Relaxed structures from a DFT study of these cases:
- a Ga dangling bond (backed by three N) with added S near the interface of SiO2 on the polar faces of GaN
- a Ga dangling bond (backed by three N) near the interface of SiO2 on the polar faces of GaN

They can include metastable forms and reference structures, such as a clean host or a free molecule. Learned potentials proposed many of the starting structures, and made any amorphous part.

A periodic cell (Ga79H5N75O73SSi33, net moment 1 μB), relaxed in r2SCAN:
266
Lattice="11.4786 0 0 -0.4415 11.4701 0 0.483 -0.349 25.1699" pbc="T T T"
N 2.287 8.877 0.437
N 8.448 7.235 0.503
N 4.582 11.139 0.598
N 9.365 4.214 0.697
N 6.235 4.912 0.742
N 3.209 5.764 0.716
N 0.103 6.51 0.714
N 5.399 8.039 0.685
N 1.876 0.491 0.846
N 0.996 3.501 0.845
N 10.697 9.594 0.822
N 7.709 10.377 0.828
N 10.3 1.218 0.901
N 7.18 1.955 0.891
N 4.096 2.756 0.962
Ga 10.24 7.766 1.25
Ga 4.06 9.376 1.217
Ga 3.709 0.914 1.341
Ga 7.999 5.465 1.264
Ga 1.865 7.091 1.264
Ga 7.185 8.576 1.323
Ga 1.015 10.121 1.32
Ga 6.747 0.14 1.375
Ga 8.96 2.462 1.429
Ga 2.749 4.028 1.437
Ga 11.106 4.77 1.359
Ga 4.984 6.232 1.374
Ga 0.55 1.736 1.493
Ga 5.866 3.218 1.524
Ga 9.438 10.917 1.485
N 1.882 7.079 3.246
N 10.234 7.809 3.239
N 4.077 9.348 3.22
N 6.736 0.153 3.336
N 3.668 0.926 3.324
N 11.129 4.757 3.317
N 8.039 5.532 3.253
N 4.969 6.29 3.316
N 7.171 8.569 3.276
N 1.008 10.102 3.279
N 0.569 1.713 3.412
N 8.932 2.473 3.38
N 5.853 3.228 3.437
N 2.753 4.014 3.369
N 9.399 10.877 3.408
Ga 0.103 6.558 3.899
Ga 8.49 7.296 3.934
Ga 5.398 8.081 3.929
Ga 2.334 8.845 3.93
Ga 10.725 9.574 3.939
Ga 1.901 0.413 3.953
Ga 10.271 1.205 4.008
Ga 7.172 1.932 4.003
Ga 4.07 2.715 4.001
Ga 0.986 3.51 3.991
Ga 9.355 4.276 3.956
Ga 6.299 5.034 3.986
Ga 3.199 5.807 3.953
Ga 7.616 10.347 3.967
Ga 4.529 11.113 3.955
N 1.889 0.419 5.903
N 10.268 1.201 5.949
N 7.153 1.948 5.939
N 0.987 3.499 5.921
N 9.347 4.283 5.905
N 6.285 5.043 5.938
N 3.21 5.803 5.902
N 0.11 6.558 5.871
N 8.488 7.315 5.896
N 5.411 8.08 5.907
N 2.338 8.853 5.894
N 10.732 9.595 5.891
N 7.612 10.354 5.922
N 4.53 11.122 5.922
N 4.066 2.733 5.953
Ga 0.578 1.703 6.54
Ga 8.919 2.486 6.522
Ga 11.129 4.765 6.514
Ga 1.881 7.068 6.52
Ga 10.254 7.827 6.53
Ga 9.393 10.859 6.526
Ga 6.739 0.163 6.57
Ga 3.642 0.932 6.552
Ga 5.847 3.253 6.562
Ga 2.739 4.034 6.558
Ga 8.038 5.553 6.596
Ga 4.96 6.305 6.592
Ga 7.174 8.579 6.58
Ga 4.098 9.345 6.574
Ga 1.007 10.119 6.551
N 8.898 2.485 8.445
N 11.121 4.737 8.447
N 6.747 0.174 8.53
N 3.643 0.948 8.505
N 0.591 1.693 8.488
N 5.842 3.269 8.512
N 2.714 4.056 8.502
N 1.886 7.073 8.462
N 10.249 7.844 8.48
N 1.019 10.138 8.518
N 9.405 10.858 8.468
N 8.021 5.562 8.563
N 4.953 6.303 8.572
N 7.185 8.585 8.554
N 4.112 9.348 8.554
Ga 10.25 1.216 8.993
Ga 0.101 6.535 9.014
Ga 7.156 1.982 9.144
Ga 4.047 2.774 9.071
Ga 0.966 3.481 9.146
Ga 9.354 4.247 9.107
Ga 2.314 8.835 9.127
Ga 4.532 11.167 9.134
Ga 1.903 0.441 9.199
Ga 3.173 5.814 9.221
Ga 8.521 7.329 9.232
Ga 5.445 8.062 9.222
Ga 10.739 9.609 9.151
Ga 7.658 10.377 9.167
Ga 6.26 5.026 9.253
N 10.215 1.245 10.871
N 0.095 6.501 10.886
N 3.995 2.825 10.958
N 9.33 4.222 11.025
N 7.117 1.989 11.101
N 0.913 3.428 11.123
N 2.341 8.841 11.087
N 10.804 9.626 11.131
N 7.725 10.405 11.119
N 4.523 11.183 11.124
N 1.943 0.468 11.244
N 3.14 5.839 11.198
N 8.553 7.336 11.231
N 5.464 8.085 11.248
N 6.222 5.013 11.272
Ga 4.103 9.374 11.495
Ga 11.089 4.771 11.593
Ga 9.526 10.974 11.63
Ga 6.787 0.193 11.722
Ga 3.749 1.103 11.741
Ga 0.433 1.609 11.659
Ga 8.914 2.457 11.685
Ga 5.725 3.169 11.742
Ga 1.746 7.081 11.731
Ga 10.402 7.803 11.73
Ga 2.671 4.012 11.804
Ga 8.056 5.497 11.77
Ga 7.265 8.655 11.9
Ga 1.083 10.131 11.874
Ga 4.898 6.302 11.976
O 11.017 0.332 13.138
O 4.873 2.057 13.213
H 2.635 3.889 13.322
O 9.044 2.021 13.449
O 11.05 5.207 13.368
O 6.684 -0.09 13.475
O 8.364 5.199 13.513
S 0.4 7.609 13.578
O 1.61 9.961 13.621
O 7.355 8.961 13.694
O 4.827 6.29 13.802
Si 9.907 0.914 14.243
Si 9.744 5.274 14.322
Si 7.106 10.397 14.41
O 3.187 8.057 14.745
O 8.568 11.103 14.702
Si 4.95 2.43 14.82
O 6.106 3.589 14.889
Si 2.466 9.507 14.912
O 3.655 10.603 14.966
Si 3.935 6.649 15.099
O 9.735 6.644 15.227
O 3.49 2.947 15.298
O 9.878 4.058 15.35
O 2.767 5.509 15.297
O 10.687 1.563 15.503
O 5.391 1.218 15.784
O 0.928 3.524 15.775
O 6.189 10.309 15.759
Si 2.462 4.038 15.921
O 7.439 5.752 16.015
Si 4.79 11.09 16.015
Si 10.884 3.065 16.099
Si 6.817 4.241 16.2
O 1.604 9.503 16.265
Si 8.633 6.826 16.39
O 4.775 6.788 16.518
O 8.322 8.421 16.596
O 7.85 3.178 16.841
O 10.576 9.831 16.852
O 5.617 4.438 17.278
O 2.695 4.122 17.493
Si 0.573 9.55 17.49
Si 9.094 9.566 17.47
O 4.234 10.765 17.496
O 10.363 3.095 17.65
O 8.182 10.893 17.696
Si 5.298 5.933 17.831
O 9.184 6.363 17.845
Si 8.801 3.089 18.16
O 0.596 8.137 18.305
O 1.011 10.762 18.493
O 6.654 6.407 18.64
Si 2.804 4.852 18.907
O 4.106 5.827 18.915
Si 4.888 -0.246 19.035
Si 8.032 0.194 19.021
O 8.518 1.725 18.957
Si 8.177 5.923 19.045
O 9.433 9.093 18.991
O 6.446 0.12 19.15
O 8.375 4.312 19.152
O 1.499 5.761 19.188
O 4.051 1.119 19.301
Si 1.025 7.249 19.598
O 2.962 3.628 19.927
Si 1.23 -0.167 20.016
O 4.017 9.988 20.013
O 1.682 1.372 20.246
Si 3.161 2.073 20.275
O 2.282 7.986 20.293
Si 9.491 10.025 20.328
O 8.623 6.61 20.433
O 8.165 10.935 20.355
O 10.714 11.079 20.376
O 11.26 7.043 20.637
Si 2.864 9.339 20.96
O 1.668 10.425 21.045
Si 9.807 7.312 21.288
O 9.597 8.908 21.472
O 3.954 2.191 21.674
O 5.347 0.042 22.324
O 3.245 8.942 22.494
Si 4.833 1.478 22.806
O 9.661 6.728 22.819
O 5.743 8.969 23.399
O 4.907 4.472 23.509
O 11.064 4.592 23.541
O 1.105 7.666 23.509
O 6.046 2.244 23.572
O 9.767 2.242 23.615
O 8.354 4.422 23.626
O 2.32 5.064 23.556
O 1.118 1.214 23.726
O 6.975 6.579 23.652
O 7.784 -0.231 23.792
O 4.279 6.919 23.796
Si 2.271 8.72 23.79
O 8.342 8.653 23.796
Ga 5.598 10.707 23.773
O 9.912 10.674 23.813
Ga 0.752 5.914 23.923
Si 8.531 7.066 23.928
O 1.62 10.219 23.872
O 3.7 1.035 23.951
Si 9.783 3.782 24.042
Ga 6.596 4.015 23.963
Ga 10.852 0.914 24.097
Si 3.77 5.397 24.088
Si 5.734 7.571 24.084
Si 8.445 10.185 24.225
Si 2.303 0.296 24.255
H 7.631 1.576 25.034
H 1.49 3.102 24.991
H 11.128 9.366 24.975
H 4.659 2.436 25.116

A periodic cell (Ga79H5N75O73SSi33, charge +2, net moment 1 μB), relaxed in r2SCAN:
266
Lattice="11.4786 0 0 -0.4415 11.4701 0 0.483 -0.349 25.1699" pbc="T T T"
N 2.325 8.884 0.417
N 8.496 7.27 0.539
N 4.615 11.166 0.595
N 9.415 4.242 0.712
N 3.269 5.774 0.734
N 0.154 6.513 0.718
N 5.43 8.073 0.686
N 1.9 0.493 0.849
N 6.309 5.006 0.794
N 10.729 9.608 0.838
N 7.738 10.411 0.844
N 10.33 1.23 0.905
N 7.22 1.996 0.872
N 4.143 2.773 0.909
N 1.042 3.508 0.857
Ga 4.086 9.407 1.225
Ga 3.735 0.938 1.334
Ga 8.089 5.506 1.337
Ga 1.909 7.104 1.27
Ga 10.302 7.782 1.272
Ga 7.222 8.615 1.35
Ga 1.05 10.123 1.334
Ga 6.781 0.182 1.383
Ga 9.004 2.484 1.442
Ga 2.794 4.032 1.449
Ga 11.162 4.78 1.387
Ga 5.017 6.29 1.43
Ga 0.58 1.746 1.504
Ga 5.908 3.263 1.484
Ga 9.474 10.936 1.505
N 1.932 7.099 3.248
N 4.121 9.375 3.219
N 6.779 0.186 3.338
N 3.71 0.954 3.313
N 11.181 4.775 3.338
N 8.099 5.556 3.293
N 5.016 6.321 3.347
N 10.285 7.829 3.255
N 7.216 8.594 3.292
N 1.055 10.121 3.288
N 0.611 1.731 3.42
N 8.981 2.496 3.389
N 5.901 3.261 3.405
N 2.804 4.032 3.374
N 9.444 10.901 3.423
Ga 0.155 6.578 3.914
Ga 5.444 8.116 3.95
Ga 2.381 8.866 3.937
Ga 1.945 0.436 3.959
Ga 10.316 1.227 4.028
Ga 7.218 1.967 4.006
Ga 4.128 2.738 3.998
Ga 1.036 3.522 4.006
Ga 9.41 4.29 3.985
Ga 6.348 5.054 4.001
Ga 3.242 5.828 3.965
Ga 8.541 7.326 3.959
Ga 10.771 9.599 3.954
Ga 7.66 10.379 3.979
Ga 4.572 11.142 3.955
N 1.935 0.445 5.913
N 7.21 1.977 5.945
N 4.126 2.756 5.948
N 1.04 3.517 5.939
N 9.399 4.297 5.93
N 6.34 5.063 5.947
N 3.262 5.828 5.908
N 0.163 6.581 5.884
N 8.537 7.336 5.915
N 5.46 8.107 5.916
N 2.388 8.876 5.897
N 10.78 9.622 5.904
N 7.664 10.381 5.93
N 4.579 11.147 5.92
N 10.32 1.227 5.972
Ga 3.693 0.958 6.545
Ga 2.8 4.056 6.55
Ga 11.179 4.788 6.52
Ga 1.936 7.094 6.526
Ga 10.304 7.853 6.532
Ga 9.441 10.888 6.543
Ga 6.789 0.19 6.57
Ga 0.627 1.724 6.565
Ga 8.973 2.504 6.556
Ga 5.904 3.275 6.572
Ga 8.092 5.569 6.613
Ga 5.016 6.329 6.593
Ga 7.223 8.607 6.586
Ga 4.147 9.37 6.578
Ga 1.059 10.14 6.552
N 6.802 0.197 8.526
N 3.694 0.975 8.499
N 0.647 1.722 8.538
N 8.962 2.499 8.492
N 5.902 3.288 8.522
N 2.783 4.085 8.492
N 11.167 4.767 8.459
N 1.945 7.101 8.472
N 10.298 7.87 8.479
N 1.074 10.157 8.526
N 9.457 10.89 8.49
N 8.083 5.568 8.588
N 5.018 6.325 8.571
N 7.234 8.609 8.554
N 4.163 9.369 8.556
Ga 0.154 6.569 8.99
Ga 10.304 1.227 9.053
Ga 4.106 2.796 9.066
Ga 1.037 3.542 9.116
Ga 9.414 4.26 9.147
Ga 2.373 8.864 9.139
Ga 10.787 9.636 9.146
Ga 4.587 11.191 9.119
Ga 1.972 0.447 9.186
Ga 7.207 1.994 9.161
Ga 3.243 5.839 9.207
Ga 8.565 7.353 9.216
Ga 5.497 8.084 9.225
Ga 7.703 10.397 9.177
Ga 6.313 5.045 9.261
N 0.151 6.55 10.868
N 10.315 1.247 10.966
N 4.05 2.846 10.95
N 7.177 1.998 11.12
N 0.994 3.532 11.114
N 9.412 4.229 11.102
N 2.398 8.877 11.121
N 10.85 9.638 11.111
N 7.764 10.419 11.119
N 4.564 11.215 11.08
N 3.214 5.866 11.183
N 8.596 7.356 11.207
N 2.002 0.476 11.315
N 6.278 5.032 11.291
N 5.511 8.102 11.251
Ga 0.568 1.719 11.492
Ga 4.18 9.417 11.503
Ga 11.157 4.851 11.581
Ga 6.826 0.197 11.736
Ga 3.823 1.123 11.749
Ga 5.783 3.182 11.739
Ga 1.829 7.099 11.681
Ga 10.423 7.848 11.663
Ga 9.545 10.947 11.707
Ga 8.97 2.44 11.755
Ga 2.772 4.054 11.804
Ga 8.103 5.531 11.762
Ga 7.305 8.671 11.902
Ga 1.088 10.128 11.893
Ga 4.955 6.332 11.999
O 4.899 2.027 13.188
O 10.725 -0.069 13.34
H 2.708 3.917 13.319
O 11.148 5.647 13.414
O 6.058 11.135 13.407
O 8.909 1.851 13.469
O 8.465 5.345 13.509
S 0.381 7.381 13.583
O 1.306 9.465 13.631
O 7.411 8.886 13.705
O 4.799 6.296 13.82
Si 9.709 0.737 14.34
Si 9.779 5.387 14.389
Si 6.935 10.255 14.441
Si 4.94 2.355 14.805
O 6.083 3.522 14.895
O 3.122 7.975 14.88
Si 2.285 9.355 14.947
O 3.355 10.577 14.89
O 8.228 11.114 14.951
O 10.022 3.991 15.101
Si 3.907 6.57 15.141
O 3.488 2.86 15.302
O 2.748 5.409 15.284
O 9.761 6.633 15.412
O 10.575 1.466 15.509
O 5.34 1.074 15.692
O 0.94 3.366 15.72
O 5.877 10.048 15.67
Si 2.446 3.939 15.916
Si 4.571 10.971 15.927
Si 10.872 2.972 16.023
O 7.422 5.678 16.018
Si 6.788 4.175 16.209
O 1.408 9.422 16.273
Si 8.548 6.783 16.477
O 4.745 6.666 16.559
O 8.138 8.349 16.617
O 7.874 3.131 16.775
O 10.374 9.781 16.838
O 5.608 4.335 17.312
O 4.042 10.719 17.433
O 2.623 4.062 17.492
Si 0.364 9.491 17.485
Si 8.895 9.522 17.465
O 10.336 3.118 17.562
O 7.936 10.808 17.679
Si 5.249 5.818 17.88
O 9.101 6.344 17.931
Si 8.79 3.032 18.118
O 0.413 8.083 18.294
O 0.805 10.697 18.484
O 6.588 6.297 18.71
Si 4.716 -0.214 18.945
O 8.502 1.651 18.883
Si 2.694 4.813 18.902
O 4.043 5.717 18.948
Si 7.857 0.176 18.982
O 9.247 9.054 18.985
O 6.26 0.227 19.07
O 8.343 4.22 19.14
Si 8.115 5.829 19.112
O 3.824 1.13 19.162
O 1.417 5.763 19.156
Si 0.925 7.24 19.579
O 2.759 3.596 19.945
Si 1.021 -0.223 19.996
O 3.882 10.069 19.999
O 1.434 1.335 20.146
Si 2.909 2.017 20.166
O 2.188 8.009 20.24
Si 9.278 9.984 20.319
O 7.948 10.894 20.327
O 10.517 11.018 20.393
O 8.567 6.474 20.523
O 11.191 7.055 20.654
Si 2.741 9.365 20.921
O 1.516 10.424 21.032
Si 9.737 7.285 21.301
O 9.396 8.861 21.46
O 3.661 1.989 21.598
O 5.469 0.07 22.279
O 3.189 8.986 22.455
Si 4.646 1.38 22.662
O 9.705 6.769 22.869
O 5.865 2.298 23.285
O 5.693 8.977 23.382
O 11.149 4.555 23.536
O 1.152 7.61 23.492
O 5.003 4.355 23.607
O 8.473 4.485 23.591
O 2.396 4.987 23.581
O 1.122 1.215 23.731
O 9.766 2.247 23.656
O 7.013 6.554 23.695
O 4.378 6.826 23.742
O 7.785 -0.214 23.803
Si 2.255 8.721 23.774
O 8.266 8.661 23.839
Ga 5.606 10.716 23.797
O 9.913 10.666 23.808
O 3.701 0.889 23.909
Ga 0.826 5.872 23.932
O 1.534 10.182 23.892
Ga 6.749 4.535 24.03
Si 8.599 7.104 23.983
Ga 10.856 0.909 24.101
Si 9.858 3.788 24.063
Si 3.83 5.342 24.125
Si 5.751 7.599 24.1
Si 8.449 10.204 24.244
Si 2.263 0.252 24.267
H 7.728 1.613 25.017
H 1.528 3.113 25.003
H 11.161 9.382 24.991
H 4.685 2.466 25.062

A periodic cell (Ga79H5N75O73SSi33, charge +2, net moment 1 μB), relaxed in r2SCAN:
266
Lattice="11.4786 0 0 -0.4415 11.4701 0 0.483 -0.349 25.1699" pbc="T T T"
N 2.332 8.894 0.415
N 8.503 7.28 0.537
N 4.623 11.177 0.592
N 9.422 4.251 0.709
N 3.276 5.784 0.731
N 0.161 6.523 0.717
N 5.438 8.083 0.683
N 1.91 0.504 0.846
N 6.317 5.017 0.791
N 10.738 9.619 0.836
N 7.747 10.422 0.842
N 10.339 1.239 0.902
N 7.229 2.006 0.868
N 4.151 2.783 0.905
N 1.05 3.519 0.854
Ga 4.094 9.418 1.223
Ga 3.744 0.949 1.333
Ga 8.096 5.516 1.335
Ga 1.916 7.114 1.267
Ga 10.309 7.793 1.27
Ga 7.23 8.625 1.348
Ga 1.058 10.134 1.332
Ga 6.789 0.193 1.381
Ga 9.012 2.494 1.439
Ga 2.802 4.043 1.447
Ga 11.169 4.79 1.385
Ga 5.024 6.301 1.428
Ga 0.588 1.757 1.501
Ga 5.917 3.273 1.48
Ga 9.482 10.946 1.503
N 1.94 7.111 3.245
N 4.129 9.386 3.217
N 6.788 0.197 3.335
N 3.718 0.966 3.311
N 11.189 4.787 3.335
N 8.108 5.568 3.29
N 5.025 6.333 3.344
N 10.294 7.841 3.252
N 7.225 8.606 3.289
N 1.063 10.133 3.286
N 0.62 1.743 3.417
N 8.99 2.508 3.385
N 5.91 3.272 3.401
N 2.812 4.044 3.371
N 9.452 10.912 3.422
Ga 0.164 6.59 3.912
Ga 5.453 8.128 3.947
Ga 2.39 8.877 3.935
Ga 1.954 0.448 3.957
Ga 10.324 1.239 4.025
Ga 7.227 1.979 4.003
Ga 4.136 2.751 3.994
Ga 1.044 3.535 4.003
Ga 9.419 4.301 3.984
Ga 6.357 5.066 3.997
Ga 3.251 5.84 3.962
Ga 8.55 7.338 3.956
Ga 10.78 9.61 3.953
Ga 7.669 10.39 3.976
Ga 4.581 11.153 3.952
N 1.944 0.458 5.911
N 7.22 1.99 5.94
N 4.136 2.77 5.943
N 1.048 3.531 5.936
N 9.409 4.31 5.928
N 6.349 5.076 5.943
N 3.27 5.843 5.905
N 0.173 6.595 5.881
N 8.547 7.348 5.912
N 5.471 8.12 5.914
N 2.398 8.889 5.896
N 10.789 9.634 5.905
N 7.673 10.392 5.928
N 4.589 11.16 5.917
N 10.329 1.239 5.968
Ga 3.703 0.972 6.538
Ga 2.809 4.07 6.545
Ga 11.187 4.804 6.52
Ga 1.944 7.107 6.526
Ga 10.313 7.862 6.532
Ga 1.068 10.153 6.548
Ga 9.449 10.901 6.54
Ga 6.8 0.204 6.566
Ga 0.634 1.739 6.56
Ga 8.983 2.517 6.554
Ga 5.914 3.288 6.568
Ga 8.101 5.582 6.612
Ga 5.026 6.342 6.59
Ga 7.234 8.618 6.586
Ga 4.157 9.383 6.574
N 6.814 0.211 8.52
N 3.705 0.991 8.491
N 0.653 1.74 8.535
N 8.973 2.51 8.487
N 5.913 3.302 8.517
N 2.792 4.101 8.486
N 11.176 4.788 8.456
N 1.954 7.117 8.473
N 10.307 7.88 8.48
N 1.083 10.171 8.526
N 9.464 10.904 8.487
N 8.091 5.583 8.583
N 5.028 6.339 8.566
N 7.247 8.619 8.555
N 4.175 9.383 8.552
Ga 0.165 6.584 9.007
Ga 10.311 1.24 9.055
Ga 4.116 2.814 9.06
Ga 1.043 3.565 9.114
Ga 9.423 4.274 9.146
Ga 2.388 8.878 9.131
Ga 10.79 9.645 9.136
Ga 4.598 11.208 9.109
Ga 1.981 0.468 9.165
Ga 7.217 2.008 9.158
Ga 3.254 5.854 9.202
Ga 8.577 7.361 9.224
Ga 5.509 8.095 9.22
Ga 7.711 10.409 9.175
Ga 6.324 5.06 9.259
N 4.057 2.864 10.943
N 0.169 6.564 10.885
N 10.328 1.255 10.971
N 7.183 2.009 11.116
N 1.004 3.554 11.101
N 9.414 4.235 11.083
N 2.419 8.902 11.127
N 10.851 9.647 11.101
N 7.77 10.429 11.118
N 4.575 11.237 11.066
N 3.226 5.884 11.177
N 8.611 7.361 11.222
N 5.523 8.113 11.246
N 2.012 0.496 11.316
N 6.282 5.047 11.284
Ga 0.581 1.749 11.471
Ga 4.208 9.441 11.496
Ga 11.153 4.858 11.627
Ga 6.836 0.212 11.735
Ga 3.837 1.142 11.739
Ga 5.792 3.199 11.73
Ga 1.841 7.11 11.679
Ga 10.441 7.845 11.678
Ga 9.548 10.958 11.708
Ga 8.977 2.459 11.751
Ga 2.775 4.071 11.796
Ga 8.114 5.527 11.779
Ga 1.093 10.148 11.81
Ga 7.318 8.677 11.902
Ga 4.964 6.343 11.994
O 4.901 2.03 13.179
H 2.726 3.935 13.311
O 10.702 -0.115 13.36
O 11.073 5.566 13.356
O 6.031 11.112 13.391
O 8.905 1.83 13.452
O 8.406 5.264 13.525
S 0.521 7.694 13.588
O 7.408 8.885 13.706
O 1.277 9.37 13.656
O 4.783 6.324 13.816
Si 9.695 0.725 14.341
Si 9.777 5.354 14.343
Si 6.916 10.25 14.436
Si 4.923 2.358 14.796
O 6.065 3.519 14.903
O 3.319 10.578 14.874
O 3.133 7.971 14.964
Si 2.302 9.333 15.025
O 8.191 11.125 14.959
O 9.972 4.001 15.169
Si 3.917 6.545 15.16
O 3.463 2.845 15.287
O 2.751 5.397 15.284
O 9.73 6.632 15.351
O 10.568 1.46 15.498
O 5.321 1.069 15.677
O 0.919 3.365 15.722
O 5.843 10.037 15.654
Si 2.427 3.928 15.912
Si 4.552 10.974 15.915
Si 10.849 2.967 16.03
O 7.408 5.656 16.033
Si 6.789 4.15 16.218
O 1.372 9.452 16.293
Si 8.551 6.759 16.449
O 4.757 6.631 16.571
O 8.122 8.323 16.615
O 7.862 3.093 16.781
O 10.344 9.775 16.837
O 5.612 4.301 17.331
O 4.008 10.717 17.415
O 2.624 4.047 17.486
Si 0.321 9.497 17.508
Si 8.864 9.5 17.464
O 10.333 3.066 17.581
O 7.896 10.779 17.679
Si 5.258 5.785 17.895
O 9.108 6.325 17.908
Si 8.784 3 18.122
O 0.4 8.084 18.299
O 0.759 10.705 18.499
O 6.594 6.273 18.72
Si 4.681 -0.214 18.93
O 8.479 1.624 18.895
Si 2.686 4.8 18.895
Si 7.825 0.154 18.981
O 4.044 5.69 18.957
O 9.237 9.047 18.984
O 6.226 0.219 19.058
O 3.785 1.127 19.141
O 8.35 4.201 19.134
O 1.413 5.761 19.133
Si 8.13 5.81 19.097
Si 0.923 7.232 19.576
O 2.72 3.587 19.943
Si 0.987 -0.229 20.02
O 3.847 10.074 19.987
O 1.418 1.32 20.185
Si 2.889 2.011 20.167
O 2.191 7.994 20.231
Si 9.251 9.973 20.322
O 7.909 10.864 20.325
O 10.48 11.021 20.411
O 8.584 6.455 20.509
O 11.198 7.049 20.659
Si 2.723 9.355 20.918
O 1.478 10.391 21.036
Si 9.738 7.273 21.297
O 9.383 8.846 21.456
O 3.679 1.991 21.579
O 5.476 0.073 22.276
O 3.188 8.985 22.447
Si 4.656 1.387 22.653
O 9.707 6.767 22.868
O 5.874 2.308 23.274
O 5.697 8.986 23.379
O 11.156 4.562 23.533
O 1.152 7.621 23.495
O 5.008 4.363 23.605
O 8.478 4.487 23.588
O 2.402 4.998 23.578
O 1.13 1.223 23.727
O 9.774 2.253 23.654
O 7.019 6.563 23.693
O 4.385 6.835 23.739
O 7.795 -0.205 23.8
Si 2.26 8.728 23.773
O 8.273 8.67 23.838
Ga 5.615 10.725 23.795
O 9.922 10.673 23.805
O 3.708 0.903 23.9
Ga 0.83 5.881 23.93
O 1.547 10.193 23.89
Ga 6.754 4.543 24.026
Si 8.605 7.113 23.982
Ga 10.865 0.916 24.098
Si 9.864 3.795 24.06
Si 3.836 5.352 24.122
Si 5.758 7.608 24.097
Si 8.457 10.213 24.243
Si 2.273 0.264 24.265
H 7.737 1.623 25.013
H 1.535 3.124 25
H 11.168 9.392 24.989
H 4.691 2.476 25.059
